nitrogen substituting for oxygen in amorphous gallium zinc oxide with Ga:Zn = 1:1, n-type limit (EF at the CBM), chemical potentials set by ½N2 and ½O2, original first shell of the O site: Ga at 1.79 Å, Zn at 1.90 and 1.95 Å / DD-PBE0 (remark: a learned potential made the glass; not checked against measurements, and a related check on crystals missed; one site in one model) / defect formation energy E^f[X^q] for q = -1: 3.08 eV
amorphous gallium zinc oxide (Ga:Zn = 1:2) with self-trapped holes forming a peroxide defect of charge +2, on atoms within a few Å of an O site at the top of the valence band, originally bonded to Zn at 1.89 Å, Zn at 1.94 Å, Zn at 1.96 Å, Zn at 1.97 Å, Fermi level at the conduction band minimum, against the perfect film / HISS (remark: a learned potential made the glass; not checked against measurements, and a related check on crystals missed; one site in one model) / defect formation energy E^f[X^q] for q = +2: 5.81 eV
amorphous indium zinc oxide (In:Zn = 1:2 in atomic ratio) with interstitial oxygen, at a site where it rests at charge 0 as a peroxide ion, with O bonded to In at 2.18 Å, In at 2.23 Å, In at 2.32 Å, and O bonded to Zn at 2.02 Å, Zn at 2.05 Å, Zn at 2.27 Å, Fermi level at the conduction band minimum, against ½O2 / HISS (remark: a learned potential made the glass; not checked against measurements, and a related check on crystals missed; one site in one model; includes a lasting rearrangement of the glass) / defect formation energy E^f[X^q] for q = 0: 0.60 eV
amorphous indium zinc oxide (In:Zn = 5:1 in atomic ratio) with interstitial fluorine, site of a twofold-coordinated fluoride anion at charge -1, F–In distances of 2.16 and 2.20 Å, Fermi energy at the conduction band edge, with respect to ½F2 / HISS (remark: a learned potential made the glass; not checked against measurements; one site in one model) / defect formation energy E^f[X^q] for q = -1: -3.61 eV